First-principles data

| Crystal | Symmetry | System | Functional | Result |
|---|---|---|---|---|
| Sc₆Te₃SeS₂(010) | C2/m | 11.6 Å film | r2SCAN meta-GGA | electronic density of states near the Fermi level (within about 0.2 eV) 0.545 states/eV per atom |
| MnCr₅Ta₆(001) | Immm | 6.5 Å film | r2SCAN+rVV10 | electronic density of states near the Fermi level (within about 0.2 eV) 0.818 states/eV per atom; maximum spin magnetic moment on a single atom 2.508 μ_B |
| Pt5Al | Cmmm | Co substituting for Pt (site 1 of 3), 1 in 30 | EV93 | electronic density of states near the Fermi level (within about 0.4 eV) 0.690 states/eV per atom; spin polarization P close to the Fermi level -3.67 %; net spin magnetic moment per cell 2.979 μ_B; maximum spin magnetic moment on a single atom 1.953 μ_B |
| NiPtSb₄(110) | P2/m | 9.5 Å film | r2SCAN+rVV10 | γ_surf 0.89 J m⁻² |